isolated Co adatom on Cu(100) whose top layer contains Ag at a fraction of 1/4
functional: r2SCAN+rVV10
remark: the added element's arrangement is assumed
shortest adatom–Cu bond length at the global-minimum site: 2.35 Å
vertical adatom height in the most favourable adsorption site, referenced to the clean surface's outermost atom: 1.39 Å
Bader charge in the ground-state adsorption site: 0.17 e
abs(ms) of the adatom from Hirshfeld partitioning, lowest-energy adsorption site: 2.14 μ_B